First-principles data

[r²SCAN with half a core hole] In2O3 in the amorphous phase, O atom (neighbours In at 2.15 Å (which has 6 O), In at 2.15 Å (5 O), In at 2.22 Å (6 O), In at 2.60 Å (5 O)), no defects, quench #1, broadening = 1 eV, energy calibrated to expt. ZnO peak (remark: such values missed their lab check; a learned potential made the glass): O K-edge absorption onset at a cross section of 0.25 Mb = 531.08 eV, E_centroid (O K-edge XAS, 528–548 eV) = 537.91 eV, location of the 1st of 3 maxima in the O K-edge absorption cross-section = 533.1 eV, E_peak (O K-edge XAS, 2nd of 3 peaks) = 537.4 eV, O K-edge XAS peak energy E_peak (3rd of 3) = 539.3 eV